First-principles data

With ωB97M-V/C-PCM//B3LYP-D4, we obtain for Si–O bond cleavage in the low-k organosilicate cluster model Si(OSiH₃)(CH₃)₂–OSiH₃ by HF₂⁻ with NH₄⁺ in aqueous solution (with 3 extra water molecules treated explicitly, 1 mol L⁻¹ preassembled etchant, via an associative pathway) (remark: this method missed its lab check) a G(reactant complex) − G(separated reactants) at 25 °C of 35.2 kJ/mol, a G_rel of the Si–F bond-forming, H-transfer transition state TS1 (25 °C, zero at separated reactants) of 78.7 kJ/mol, a Gibbs free energy of the intermediate (adduct) relative to the separated reactants at 25 °C of 68.8 kJ/mol, a Gibbs energy change from the separated reactants to transition state 2 (Si–O bond scission accompanied by 2 hydrogen transfers) at 25 °C of 87.2 kJ/mol and a Gibbs free energy of the product complex relative to the separated reactants at 25 °C of 42.1 kJ/mol. Calculations on the aqueous cleavage of the Si-Ge bond of Si(GeH3)(OH)2-GeH3 (a cluster model of SiGe) by OH⁻ (2 further explicit waters, etchant at 1 mol/L, associative path) with LC-ωPBE-D3(BJ)/SMD//B3LYP-D4 (remark: this method missed its lab check) yield a G(reactant complex) − G(separated reactants) at 25 °C of -19.0 kJ/mol, a free energy of the Si–O bond-forming transition state TS1 relative to the isolated reactants at 25 °C of 34.6 kJ/mol, a G_rel of the 1st intermediate (adduct, T = 25 °C, referenced to separated reactants) of 2.8 kJ/mol, a free energy of intermediate 2, with the bond cleaved and a new group on the centre, relative to the isolated reactants at 25 °C of -24.7 kJ/mol, a Gibbs free energy of TS3 (H transfer) relative to the separated reactants at 25 °C of -21.7 kJ/mol and a Gibbs free energy of the product complex relative to the separated reactants at 25 °C of -111.6 kJ/mol. With r²SCAN-D4/SMD//B3LYP-D4, we obtain for the aqueous oxidation of the Ge-Si bond of Ge(OH)-Si at a corner of a ten-atom cage cut from silicon and capped with H, as on a (111) face, with Si elsewhere (a cluster model of SiGe) by peracetic acid (3 further explicit waters, etchant at 1 mol/L, multistep oxidation) (remark: this method missed its lab check) a G(reactant complex) − G(separated reactants) at 25 °C of 14.3 kJ/mol, a free energy of the Si–O bond-forming transition state TS1 relative to the isolated reactants at 25 °C of 68.8 kJ/mol, a Gibbs free energy of the intermediate (bond intact) relative to the separated reactants at 25 °C of 43.1 kJ/mol, a Gibbs energy of the second transition state relative to the separated reactants (Ge-O forms, Ge-Si breaks and O-O breaks, 25 °C) of 35.0 kJ/mol and a Gibbs free energy of the product complex relative to the separated reactants at 25 °C of -400.0 kJ/mol. Calculations on the aqueous oxidation of the Si-Si bond of SiH2(SiH3)-SiH3 (a cluster model of silicon) by H2O2 (2 further explicit waters, etchant at 1 mol/L, multistep oxidation) with PBE0-D3(BJ)/SMD//B3LYP-D4 (remark: this method missed its lab check) yield a G(reactant complex) − G(separated reactants) at 25 °C of 23.8 kJ/mol, a free energy of the Si–O bond-forming transition state TS1 relative to the isolated reactants at 25 °C of 122.0 kJ/mol, a Gibbs free energy of the intermediate (bond intact) relative to the separated reactants at 25 °C of 111.1 kJ/mol, a ΔG‡ of TS2 measured from the separated reactants at 25 °C (Si–O formation with Si–Si and O–O scission) of 113.6 kJ/mol and a Gibbs free energy of the product complex relative to the separated reactants at 25 °C of -441.5 kJ/mol. Calculations on the aqueous cleavage of the Si-O bond of Si(OH)3-OB(OH)2 (a cluster model of borosilicate glass) by F⁻ with NH4⁺ (with 3 extra water molecules treated explicitly, 1 mol L⁻¹ preassembled etchant, via an associative pathway) with r²SCAN-D4/SMD//B3LYP-D4 (remark: this method missed its lab check) yield a G(reactant complex) − G(separated reactants) at 25 °C of -3.7 kJ/mol, a free energy of the Si–F bond-forming transition state TS1 relative to the isolated reactants at 25 °C of 37.1 kJ/mol, a Gibbs free energy of the intermediate (adduct) relative to the separated reactants at 25 °C of 7.9 kJ/mol, a G_rel(TS2) at 25 °C (Si–O bond rupture, isolated reactants = 0) of 43.5 kJ/mol and a Gibbs free energy of the product complex relative to the separated reactants at 25 °C of 13.8 kJ/mol. With PBE0-D3(BJ)/SMD//B3LYP-D4, we obtain for the aqueous cleavage of the Si-N bond of Si(OH)3-NHSiH3 (a cluster model of silicon nitride) by H3PO4 (no further explicit waters, etchant at 1 mol/L, associative path) (remark: this method missed its lab check) a G(reactant complex) − G(separated reactants) at 25 °C of 9.2 kJ/mol, a free energy of the Si–O bond-forming transition state TS1 relative to the isolated reactants at 25 °C of 26.3 kJ/mol, a Gibbs free energy of the intermediate (adduct) relative to the separated reactants at 25 °C of -5.9 kJ/mol, a G_rel(TS2) at 25 °C (Si–N bond rupture, isolated reactants = 0) of 6.4 kJ/mol and a Gibbs free energy of the product complex relative to the separated reactants at 25 °C of -50.7 kJ/mol. Calculations on Si–Si bond rupture in aqueous medium with HF₂⁻ as the etching species (silicon represented by the cluster Si(OH)₃–SiH₂F) (associative pathway, 3 additional explicit waters, etchant concentration 1 mol/L) with ωB97M-V/SMD//B3LYP-D4 (remark: this method missed its lab check) yield a G(reactant complex) − G(separated reactants) at 25 °C of 10.1 kJ/mol, a free energy of the Si–F bond-forming transition state TS1 relative to the isolated reactants at 25 °C of 36.7 kJ/mol, a G_rel of the 1st intermediate (adduct, T = 25 °C, referenced to separated reactants) of 18.5 kJ/mol, a G(TS2) − G(separated reactants) for the Si–Si bond-breaking step at 25 °C of 54.7 kJ/mol, a free energy of intermediate 2, with the bond cleaved and a new group on the centre, relative to the isolated reactants at 25 °C of 23.8 kJ/mol and a Gibbs free energy of TS3 (H transfer) relative to the separated reactants at 25 °C of 28.9 kJ/mol. With LC-ωPBE-D3(BJ)/SMD//B3LYP-D4, we obtain for the aqueous oxidation of the Si-C bond of Si(OH)F₂-CH₃ (a cluster model of a low-k organosilicate) by HO₂⁻ (multistep oxidation in 1 M etchant with 3 extra explicit solvent waters) (remark: this method missed its lab check) a G(reactant complex) − G(separated reactants) at 25 °C of -17.5 kJ/mol, a free energy of the Si–O bond-forming transition state TS1 relative to the isolated reactants at 25 °C of 28.0 kJ/mol, a Gibbs free energy of the intermediate (adduct) relative to the separated reactants at 25 °C of -5.2 kJ/mol, a Gibbs energy of the second transition state relative to the separated reactants (C-O forms, Si-C breaks and O-O breaks, 25 °C) of 126.3 kJ/mol and a Gibbs free energy of the product complex relative to the separated reactants at 25 °C of -361.0 kJ/mol. With ωB97M-V/C-PCM//B3LYP-D4, we obtain for H₃PO₄-induced splitting of Ge(OH)-OGeOH (GeO model cluster) at its Ge–O bond under aqueous conditions (associative pathway, 3 additional explicit waters, etchant concentration 1 mol/L) (remark: this method missed its lab check) a G(reactant complex) − G(separated reactants) at 25 °C of 16.2 kJ/mol, a G_rel of the 1st intermediate (adduct, T = 25 °C, referenced to separated reactants) of -22.1 kJ/mol, a G(INT2, adduct) − G(separated reactants) at 25 °C of -22.4 kJ/mol and a Gibbs free energy of the product complex relative to the separated reactants at 25 °C of -18.5 kJ/mol. With LC-ωPBE-D3(BJ)/SMD//B3LYP-D4, we obtain for the reaction SiH₂(SiH₃)-SiH₃ + HF (Si-Si cleavage, aqueous, Si cluster model) (associative pathway, 2 additional explicit waters, etchant concentration 1 mol/L) (remark: this method missed its lab check) a G(reactant complex) − G(separated reactants) at 25 °C of 27.0 kJ/mol, a free energy of TS1 with respect to the isolated reactants at 25 °C (Si–F formation with 2 H transfers) of 123.0 kJ/mol, a Gibbs free energy of the intermediate (adduct) relative to the separated reactants at 25 °C of 119.7 kJ/mol, a ΔG‡ measured from the separated reactants at 25 °C (TS2: Si–Si scission and H transfer) of 130.9 kJ/mol and a Gibbs free energy of the product complex relative to the separated reactants at 25 °C of -38.4 kJ/mol. Calculations on the aqueous cleavage of the Si-Si bond of Si(NH2)3-SiH3 (a cluster model of silicon-rich nitride) by F⁻ (associative pathway, 3 additional explicit waters, etchant concentration 1 mol/L) with ωB97M-V/C-PCM//B3LYP-D4 (remark: this method missed its lab check) yield a G(reactant complex) − G(separated reactants) at 25 °C of 44.6 kJ/mol, a free energy of the Si–F bond-forming transition state TS1 relative to the isolated reactants at 25 °C of 62.0 kJ/mol, a G_rel of the 1st intermediate (adduct, T = 25 °C, referenced to separated reactants) of 47.2 kJ/mol, a G(TS2) − G(separated reactants) for the Si–Si bond-breaking step at 25 °C of 52.5 kJ/mol, a free energy of intermediate 2, with the bond cleaved and a new group on the centre, relative to the isolated reactants at 25 °C of 25.8 kJ/mol and a Gibbs free energy of TS3 (H transfer) relative to the separated reactants at 25 °C of 53.1 kJ/mol. With r²SCAN-D4/SMD//B3LYP-D4, we obtain for the aqueous cleavage of the B-O bond of BF2-OSi(OH)3 (a cluster model of borosilicate glass) by two HF (3 further explicit waters, etchant at 1 mol/L, its parts already together, associative path) (remark: this method missed its lab check) a G(reactant complex) − G(separated reactants) at 25 °C of 9.1 kJ/mol, a free energy of TS1 with respect to the isolated reactants at 25 °C (B–F formation with 3 H transfers) of 4.2 kJ/mol, a G_rel of the 1st intermediate (adduct, T = 25 °C, referenced to separated reactants) of -43.9 kJ/mol, a G(INT2, adduct) − G(separated reactants) at 25 °C of -28.8 kJ/mol and a Gibbs free energy of the product complex relative to the separated reactants at 25 °C of -62.3 kJ/mol. With DLPNO-CCSD(T)/CBS//B3LYP-D4 plus ωB97M-V/SMD solvation, we obtain for the aqueous cleavage of the Si-O bond of Si(OH)2F-OSiH3 (a cluster model of SiO2) by water (no further explicit waters, etchant at 1 mol/L, associative path) (remark: this method missed its lab check) a G(reactant complex) − G(separated reactants) at 25 °C of 6.8 kJ/mol, a free energy of the Si–O bond-forming transition state TS1 relative to the isolated reactants at 25 °C of 44.7 kJ/mol, a Gibbs free energy of the intermediate (adduct) relative to the separated reactants at 25 °C of 43.5 kJ/mol, a free energy of the second transition state (Si–O bond breaking and hydrogen transfer) with respect to the isolated reactants at 25 °C of 135.9 kJ/mol and a Gibbs free energy of the product complex relative to the separated reactants at 25 °C of 28.4 kJ/mol. Calculations on In–As bond oxidation in In(OH)₂(H₂O)-AsH₂ (InAs cluster model) by aqueous H₂O₂ (multistep oxidation in 1 M etchant with 2 extra explicit solvent waters) with PBE0-D3(BJ)/SMD//B3LYP-D4 (remark: this method missed its lab check; includes the metal's uptake of water; the metal may hold too few waters) yield a G(reactant complex) − G(separated reactants) at 25 °C of -20.1 kJ/mol, a G_rel of the In–O bond-forming, H-transfer transition state TS1 (25 °C, zero at separated reactants) of 22.2 kJ/mol, a free energy at 25 °C of the intermediate with the bond unbroken and a new non-aqua ligand on the metal centre, relative to the isolated reactants of -8.9 kJ/mol, a TS2 free energy at 25 °C referenced to infinitely separated reactants (As-O bond making, In-As and O-O bond breaking, H transfer) of 100.3 kJ/mol and a Gibbs free energy of the product complex relative to the separated reactants at 25 °C of -256.6 kJ/mol. Calculations on Si–N bond scission by N(CH₃)₄⁺/OH⁻ in water for the SiH(OH)₂-NHSiH₃ cluster model of silicon nitride (with 3 extra water molecules treated explicitly, 1 mol L⁻¹ preassembled etchant, via an associative pathway) with ωB97M-V/SMD//B3LYP-D4 (remark: this method missed its lab check) yield a G(reactant complex) − G(separated reactants) at 25 °C of -20.0 kJ/mol, a free energy of the Si–O bond-forming transition state TS1 relative to the isolated reactants at 25 °C of 33.6 kJ/mol, a Gibbs free energy of the intermediate (adduct) relative to the separated reactants at 25 °C of -1.9 kJ/mol, a Gibbs energy change from the separated reactants to transition state 2 (Si–N bond scission accompanied by 2 hydrogen transfers) at 25 °C of 41.2 kJ/mol and a Gibbs free energy of the product complex relative to the separated reactants at 25 °C of -41.0 kJ/mol. With ωB97M-V/C-PCM//B3LYP-D4, we obtain for wet-chemical oxidation of the Ge–Ge bond in the germanium model Ge(GeH₃)₂(OH)-GeH₃ with aqueous H₂SO₅ as the oxidant (3 more explicit waters, c(etchant) = 1 mol/L, etchant preassembled, oxidation in one step) (remark: this method missed its lab check) a G(reactant complex) − G(separated reactants) at 25 °C of 8.5 kJ/mol and a Gibbs free energy of the product complex relative to the separated reactants at 25 °C of -373.0 kJ/mol. Calculations on the aqueous cleavage of the Sc-N bond of ScCl2(H2O)-NHSc(OH)2(H2O) (a cluster model of ScN) by HF (3 further explicit waters, etchant at 1 mol/L, a path on which the metal first binds the new group) with PBE0-D3(BJ)/SMD//B3LYP-D4 (remark: this method missed its lab check; includes the metal's uptake of water; the metal may hold too few waters; forms with a further bridge, which can be much lower, were left out) yield a G(reactant complex) − G(separated reactants) at 25 °C of -84.7 kJ/mol, a free energy of the Sc–F bond-forming transition state TS1 relative to the isolated reactants at 25 °C of -54.1 kJ/mol, a free energy at 25 °C of the intermediate with the bond unbroken and a new non-aqua ligand on the metal centre, relative to the isolated reactants of -118.9 kJ/mol, a Gibbs energy change from the separated reactants to transition state 2 (Sc–N bond scission accompanied by 2 hydrogen transfers) at 25 °C of -60.2 kJ/mol and a Gibbs free energy of the product complex relative to the separated reactants at 25 °C of -174.0 kJ/mol. Calculations on Si–N bond rupture upon HF attack on the silicon nitride model compound Si(NH₂)₂(OH)-NHSiH₃ in aqueous media (1 additional explicit water molecule(s), etchant 1 mol/L, associative pathway) with r²SCAN-D4/SMD//B3LYP-D4 (remark: this method missed its lab check) yield a G(reactant complex) − G(separated reactants) at 25 °C of -6.4 kJ/mol, a free energy of the Si–F bond-forming transition state TS1 relative to the isolated reactants at 25 °C of 9.3 kJ/mol, a G_rel of the 1st intermediate (adduct, T = 25 °C, referenced to separated reactants) of -61.3 kJ/mol, a ΔG‡ of TS2 (2 H transfers) measured from the separated reactants at 25 °C of 2.9 kJ/mol, a G(INT2, adduct) − G(separated reactants) at 25 °C of -12.3 kJ/mol and a G_rel of the 3rd TS (Si-N bond-breaking step, T = 25 °C, zero at isolated reactants) of -4.2 kJ/mol. With ωB97M-V/C-PCM//B3LYP-D4, we obtain for the aqueous cleavage of the Cd-Te bond of Cd(OH)(H2O)2-TeH (a cluster model of CdTe) by HBr (3 further explicit waters, etchant at 1 mol/L, its parts already together, a path on which the metal first binds the new group) (remark: this method missed its lab check; a structure keeps a stray imaginary mode; includes the metal's uptake of water; the metal may hold too few waters) a G(reactant complex) − G(separated reactants) at 25 °C of -91.6 kJ/mol, a free energy of the Cd–Br bond-forming transition state TS1 relative to the isolated reactants at 25 °C of -78.1 kJ/mol, a free energy at 25 °C of the intermediate with the bond unbroken and a new non-aqua ligand on the metal centre, relative to the isolated reactants of -102.5 kJ/mol, a free-energy barrier height of TS2 vs. free reactants (Cd–O made, Cd–Te broken), 25 °C of -52.1 kJ/mol and a Gibbs free energy of the product complex relative to the separated reactants at 25 °C of -61.4 kJ/mol. With ωB97M-V/C-PCM//B3LYP-D4, we obtain for H₂O₂/F⁻ oxidation of the Ge-Ge bond in Ge(OH)₃-GeH₃, a cluster model of germanium, in water (+3 explicit H2O, [preassociated etchant] = 1 M, stepwise oxidation) (remark: this method missed its lab check) a G(reactant complex) − G(separated reactants) at 25 °C of 2.5 kJ/mol, a G_rel of the Ge–O bond-forming, H-transfer transition state TS1 (25 °C, zero at separated reactants) of 36.4 kJ/mol, a Gibbs free energy of the intermediate (adduct) relative to the separated reactants at 25 °C of 32.0 kJ/mol and a Gibbs free energy of the product complex relative to the separated reactants at 25 °C of -357.8 kJ/mol. Calculations on the Ge-Ge bond-breaking attack of OH⁻(aq) on the Ge(OH)₂F-GeH₃ cluster model of germanium (associative pathway, 3 additional explicit waters, etchant concentration 1 mol/L) with ωB97M-V/SMD//B3LYP-D4 (remark: this method missed its lab check) yield a G(reactant complex) − G(separated reactants) at 25 °C of 0.3 kJ/mol, a free energy of TS1 with respect to the isolated reactants at 25 °C (Ge–O formation with 2 H transfers) of 20.3 kJ/mol, a G_rel of the 1st intermediate (adduct, T = 25 °C, referenced to separated reactants) of -17.7 kJ/mol, a G(TS2) − G(separated reactants) for the Ge–Ge bond-breaking step at 25 °C of 72.1 kJ/mol, a free energy of intermediate 2, with the bond cleaved and a new group on the centre, relative to the isolated reactants at 25 °C of 64.6 kJ/mol and a ΔG‡ for Ge-O bond formation via TS3 measured from the separated reactants at 25 °C of 66.8 kJ/mol. With r²SCAN-D4/SMD//B3LYP-D4, we obtain for the aqueous scission of the silicon–oxygen bond in Si(OH)₃-OSi(OH)₂F (a molecular model for SiO₂) by HF in the presence of H₃O⁺ (with 3 extra water molecules treated explicitly, 1 mol L⁻¹ preassembled etchant, via an associative pathway) (remark: this method missed its lab check) a G(reactant complex) − G(separated reactants) at 25 °C of 19.3 kJ/mol, a free energy of TS1 with respect to the isolated reactants at 25 °C (Si–F formation with 2 H transfers) of 53.8 kJ/mol, a G_rel of the 1st intermediate (adduct, T = 25 °C, referenced to separated reactants) of 24.3 kJ/mol, a G(INT2, adduct) − G(separated reactants) at 25 °C of 44.4 kJ/mol and a Gibbs free energy of the product complex relative to the separated reactants at 25 °C of 14.0 kJ/mol. With PBE0-D3(BJ)/SMD//B3LYP-D4, we obtain for the aqueous oxidation of the Si-B bond of SiF3-BH3⁻ (a cluster model of boron-doped silicon) by peracetic acid (multistep oxidation in 1 M etchant with 3 extra explicit solvent waters) (remark: this method missed its lab check) a G(reactant complex) − G(separated reactants) at 25 °C of 25.4 kJ/mol, a Gibbs free energy of the intermediate (adduct) relative to the separated reactants at 25 °C of 93.3 kJ/mol, a TS2 free energy at 25 °C referenced to infinitely separated reactants (B-O bond making, Si-B and O-O bond breaking, H transfer) of 103.0 kJ/mol and a Gibbs free energy of the product complex relative to the separated reactants at 25 °C of -415.8 kJ/mol. Calculations on the Si–Si cleavage step in silicon wet etching by aqueous OH⁻ with N(CH₃)₄⁺ (cluster model SiH(SiH₃)(OH)-SiH₃) (with 3 extra water molecules treated explicitly, 1 mol L⁻¹ preassembled etchant, via an associative pathway) with PBE0-D3(BJ)/SMD//B3LYP-D4 (remark: this method missed its lab check) yield a G(reactant complex) − G(separated reactants) at 25 °C of -22.4 kJ/mol, a G_rel of the Si–O bond-forming, H-transfer transition state TS1 (25 °C, zero at separated reactants) of 35.4 kJ/mol, a G_rel of the 1st intermediate (adduct, T = 25 °C, referenced to separated reactants) of 12.2 kJ/mol, a G(TS2) − G(separated reactants) for the Si–Si bond-breaking step at 25 °C of 15.9 kJ/mol, a free energy of intermediate 2, with the bond cleaved and a new group on the centre, relative to the isolated reactants at 25 °C of -7.2 kJ/mol and a Gibbs free energy of TS3 (H transfer) relative to the separated reactants at 25 °C of -8.8 kJ/mol. With PBE0-D3(BJ)/SMD//B3LYP-D4, we obtain for OH⁻/N(CH₃)₄⁺ attack on the Si–N bond of Si(OSiH₃)₃–NHSiH₃ (SiON cluster model) in water (with 3 extra water molecules treated explicitly, 1 mol L⁻¹ preassembled etchant, via an associative pathway) (remark: this method missed its lab check) a G(reactant complex) − G(separated reactants) at 25 °C of 26.9 kJ/mol, a free energy of the Si–O bond-forming transition state TS1 relative to the isolated reactants at 25 °C of 42.0 kJ/mol, a Gibbs free energy of the intermediate (adduct) relative to the separated reactants at 25 °C of -6.3 kJ/mol, a Gibbs energy change from the separated reactants to transition state 2 (Si–N bond scission accompanied by 2 hydrogen transfers) at 25 °C of 38.3 kJ/mol and a Gibbs free energy of the product complex relative to the separated reactants at 25 °C of -44.0 kJ/mol. Calculations on Si–Ge bond oxidation in SiF₃-Ge(SiH₃)₃ (SiGe cluster model) by aqueous H₂O₂ (multistep oxidation in 1 M etchant with 3 extra explicit solvent waters) with ωB97M-V/C-PCM//B3LYP-D4 (remark: this method missed its lab check) yield a G(reactant complex) − G(separated reactants) at 25 °C of 29.5 kJ/mol, a G_rel of the Si–O bond-forming, H-transfer transition state TS1 (25 °C, zero at separated reactants) of 33.8 kJ/mol, a Gibbs free energy of the intermediate (adduct) relative to the separated reactants at 25 °C of 41.9 kJ/mol, a TS2 free energy at 25 °C referenced to infinitely separated reactants (Ge-O bond making, Si-Ge and O-O bond breaking, H transfer) of 67.2 kJ/mol and a Gibbs free energy of the product complex relative to the separated reactants at 25 °C of -418.5 kJ/mol. With DLPNO-CCSD(T)/CBS//B3LYP-D4 plus ωB97M-V/SMD solvation, we obtain for the aqueous cleavage of the Si-Si bond of Si(SiH3)F2-SiH3 (a cluster model of silicon) by water (no further explicit waters, etchant at 1 mol/L, direct path with no adduct) (remark: this method missed its lab check) a G(reactant complex) − G(separated reactants) at 25 °C of 14.4 kJ/mol, a Gibbs energy of the transition state relative to the separated reactants (Si-O forming, Si-Si breaking and H transfer, 25 °C) of 151.6 kJ/mol and a Gibbs free energy of the product complex relative to the separated reactants at 25 °C of -100.9 kJ/mol. Calculations on the aqueous cleavage of the Sn-O bond of Sn(CH3)(OH)2-OSn(OH)2CH3 (a cluster model of a tin-oxo resist) by HF2⁻ with NH4⁺ (3 additional explicit water molecules, 1 M preassociated etchant, incoming ligand binds to the metal first) with PBE0-D3(BJ)/SMD//B3LYP-D4 (remark: this method missed its lab check; includes the metal's uptake of water; the metal may hold too few waters; forms with a further bridge, which can be much lower, were left out) yield a G(reactant complex) − G(separated reactants) at 25 °C of -14.8 kJ/mol, a free energy of the Sn–F bond-forming transition state TS1 relative to the isolated reactants at 25 °C of -0.3 kJ/mol, a ΔG_TS2 relative to the free reactants (Sn-F bond forming, T = 25 °C) of -10.0 kJ/mol, a G(INT2) − G(separated reactants) at 25 °C (bond intact, new non-aqua ligand on the metal) of -51.1 kJ/mol and a free energy of the third transition state (2 hydrogen transfers) relative to the isolated reactants at 25 °C of -23.3 kJ/mol. With ωB97M-V/C-PCM//B3LYP-D4, we obtain for the aqueous scission of the silicon–nitrogen bond in Si(CH₃)(NH₂)₂-NHSiH₃ (a molecular model for SiCN) by H₃PO₄ in the presence of H₃O⁺ (with 3 extra water molecules treated explicitly, 1 mol L⁻¹ preassembled etchant, via an associative pathway) (remark: this method missed its lab check) a G(reactant complex) − G(separated reactants) at 25 °C of -32.7 kJ/mol, a free energy of the Si–O bond-forming transition state TS1 relative to the isolated reactants at 25 °C of -20.9 kJ/mol, a G_rel of the 1st intermediate (adduct, T = 25 °C, referenced to separated reactants) of -90.1 kJ/mol, a relative Gibbs energy of TS2 (hydrogen transfer, 25 °C, separated reactants as zero) of -25.3 kJ/mol, a G(INT2, adduct) − G(separated reactants) at 25 °C of -54.2 kJ/mol and a G_rel of the 3rd TS (Si-N bond-breaking step, T = 25 °C, zero at isolated reactants) of -40.0 kJ/mol. With LC-ωPBE-D3(BJ)/SMD//B3LYP-D4, we obtain for the breaking of the Si-N bond of the SiN_x model cluster Si(OH)₂F-NHSiH₃ by the H₃PO₄/H₃O⁺ pair in water (with 3 extra water molecules treated explicitly, 1 mol L⁻¹ preassembled etchant, via an associative pathway) (remark: this method missed its lab check) a G(reactant complex) − G(separated reactants) at 25 °C of 24.1 kJ/mol, a free energy of the Si–O bond-forming transition state TS1 relative to the isolated reactants at 25 °C of 27.0 kJ/mol, a Gibbs free energy of the intermediate (adduct) relative to the separated reactants at 25 °C of 2.9 kJ/mol, a Gibbs energy change from the separated reactants to transition state 2 (Si–N bond scission accompanied by 2 hydrogen transfers) at 25 °C of 24.4 kJ/mol and a Gibbs free energy of the product complex relative to the separated reactants at 25 °C of -40.1 kJ/mol. Calculations on aqueous etching of the Si–O linkage of the cluster Si(OH)₃-OCH₃, a model of deposited SiO₂, by H₃PO₄ (associative pathway, 3 additional explicit waters, etchant concentration 1 mol/L) with ωB97M-V/C-PCM//B3LYP-D4 (remark: this method missed its lab check) yield a G(reactant complex) − G(separated reactants) at 25 °C of 4.3 kJ/mol, a G_rel of the 1st intermediate (adduct, T = 25 °C, referenced to separated reactants) of 41.6 kJ/mol, a relative Gibbs energy of TS2 (hydrogen transfer, 25 °C, separated reactants as zero) of 63.4 kJ/mol, a G(INT2, adduct) − G(separated reactants) at 25 °C of 46.0 kJ/mol and a Gibbs free energy of the product complex relative to the separated reactants at 25 °C of 9.5 kJ/mol. With ωB97M-V/C-PCM//B3LYP-D4, we obtain for the aqueous cleavage of the Si-O bond of Si(NH2)2(OH)-OSiH3 (a cluster model of silicon oxynitride) by H2PO4⁻ (3 further explicit waters, etchant at 1 mol/L, associative path) (remark: this method missed its lab check) a G(reactant complex) − G(separated reactants) at 25 °C of 15.8 kJ/mol, a G_rel of the Si–O bond-forming, H-transfer transition state TS1 (25 °C, zero at separated reactants) of 37.3 kJ/mol, a Gibbs free energy of the intermediate (adduct) relative to the separated reactants at 25 °C of -22.0 kJ/mol, a free energy of the second transition state (Si–O bond breaking and hydrogen transfer) with respect to the isolated reactants at 25 °C of 41.7 kJ/mol and a Gibbs free energy of the product complex relative to the separated reactants at 25 °C of 22.1 kJ/mol.